First-principles data

Q: What does r²SCAN give for La6Zn23Ge [Fm-3m]?
A: The field gradient Vzz (La) is -0.37 ×10²¹ V/m², the field gradient's asymmetry (La) is 0.00, the quadrupole coupling size (La) is 1.82 MHz, the highest NQR line (La) is 0.391 MHz and the field gradient Vzz (Ge) is 0.00 ×10²¹ V/m².

Q: What does r²SCAN give for rhombohedral AlCaCuPd [R3m, rhombohedral]?
A: The interband ε2 (3 eV) is 4.7 and the interband ε2 (5 eV) is 5.3.

Task: estimate the HSE result for monoclinic Br4I2ReTl2 [C2/m, monoclinic].
Answer: calculated band gap 2.2 eV

Task: estimate the r²SCAN shifted to the HSE06 gap result for orthorhombic AsRuSb [Pmn2_1, orthorhombic].
Answer: refractive index at 589 nm (along a) 4.41, refractive index at 589 nm (along b) 4.84 and refractive index at 589 nm (along c) 5.04

Q: What does r²SCAN give for the 121Sb Mössbauer parameters of monoclinic F10OSb2Tl2 [P2/c, monoclinic]?
A: The isomer shift against InSb (Sb) is 9.58 mm/s, the quadrupole coupling (Sb) is 2.94 mm/s, the field gradient Vzz (Sb) is -6.70 ×10²¹ V/m² and the field gradient's asymmetry (Sb) is 0.36.

Task: estimate the r²SCAN result for hexagonal AlBC [P-6m2, hexagonal].
Answer: resistivity times mean free path along worst axis 32.5 ×10⁻¹⁶ Ω m²

Task: estimate the r²SCAN result for Y2RhIr3Ge4 [P-4m2].
Answer: interband ε2 (0.5 eV) 42, interband ε2 (0.75 eV) 36, interband ε2 (1 eV) 42, interband ε2 (1.25 eV) 35, interband ε2 (1.5 eV) 25 and interband ε2 (2 eV) 16

Task: estimate the r²SCAN result for orthorhombic Cu11La3 [Immm, orthorhombic].
Answer: interband ε2 (0.5 eV) 112, interband ε2 (0.75 eV) 56, interband ε2 (1 eV) 37, interband ε2 (1.25 eV) 31, interband ε2 (1.5 eV) 24 and interband ε2 (2 eV) 14

Task: estimate the r²SCAN result for ScAg2Au [Pmmn].
Answer: resistivity times mean free path along worst axis 24.3 ×10⁻¹⁶ Ω m²

Task: estimate the r²SCAN+rVV10 result for triclinic C7H16N2O4S [P-1, triclinic].
Answer: field gradient Vzz (S) -2.93 ×10²¹ V/m², field gradient's asymmetry (S) 0.38, quadrupole coupling size (S) 4.92 MHz and highest NQR line (S) 2.52 MHz

Task: estimate the r²SCAN+rVV10 result for triclinic C13H19N3S2 [P-1, triclinic].
Answer: distance to the next valence band 0.01 eV

Task: estimate the r²SCAN+rVV10 shifted to the HSE06 gap result for MnTiS4 [P2/m].
Answer: refractive index at long wavelengths 3.94, electronic permittivity 15.5, refractive index at 589 nm 3.86, birefringence at long wavelengths 1.187, birefringence at 589 nm 0.855 and onset of direct absorption at 1 per μm 0.90 eV